Simulation summary

PBEsol+DMFT predicts that V$_{3}$Ta$_{2}$NbC$_{6}$ in P4mm has a largest persistent d-electron local moment in the paramagnet of 0.213 μB, a maximum short-time (τ = 0) d-shell moment of 1.777 μB and a quasiparticle mass enhancement of 1.203.

Tersoff (force field) predicts that SiGe in Imm2 (-0.8% biaxial strain in the (001) plane) has a lowest optical phonon frequency at Γ (imaginary shown as negative) of 183.6 cm^-1.